DFT results

Within r2SCAN, an O atom (bonded to 3 In and 1 Ga; 2.55 Å from the defect) at interstitial H (charge -1; as a hydroxyl; nearest metals Zn at 2.3 Å, In at 2.5 Å, In at 2.6 Å, In at 2.7 Å and In at 2.9 Å) in amorphous InGaZnO4 quenched at 270 K/ps (remark: not checked against measurements; a learned potential made the glass; metals trap two of the electrons, and in HSE06 such forms are almost never as stable as charge +1; without the cell's charged background, about 0.2 eV higher per unit of positive charge; with the core hole its sign may differ) is found to have an initial-state O 1s binding-energy shift (relative to its element's mean in the defect-free film) of 0.23 eV and an initial-state O 1s binding-energy shift (relative to the same atom without the defect) of -0.22 eV.